1. defect complex of an oxygen vacancy and an added hydrogen atom near the a-Al2O3/a-InGaZn4O7 heterointerface, 6.4 Å into the amorphous InGaZn4O7 from interface 1: hybrid DFT (HSE06) (remark: one site in one model; shallow levels aren't counted; the passivant doesn't stay bonded at the defect; includes a wider rearrangement of the stack) stable charge state q at EF = EV (amorphous InGaZn4O7) 3 e, thermodynamically stable charge state for EF at the a-InGaZn4O7 CBM 1 e
2. substitutional Ga on an Hf site near the amorphous HfO2/amorphous InGaZn4O7 interface, 0.7 Å into the amorphous HfO2 from interface 1, at a site bonded to 5 O: TASK (remark: one site in one model; shallow levels aren't counted) stable charge state q at EF = EV (amorphous InGaZn4O7) 1 e, thermodynamically stable charge state for EF at the a-InGaZn4O7 CBM -1 e